monoclinic HfO₂ (P2₁/c), Te incorporated on the O sublattice, O site in a shell of 4 Hf, mean radius 2.20 Å, charge states +6 and +5 with net moments of 0 μB and 1 μB respectively / DD-r2SCAN (remark: it has rearranged away from the named sites; one charge is never the lowest (negative U); an unsure charge correction; such values missed their lab check) / Franck–Condon energy EFC in final charge state +6, from the ground-state geometry of initial charge state +5: 1.77 eV / Franck–Condon energy EFC in final charge state +5, from the ground-state geometry of initial charge state +6: 2.42 eV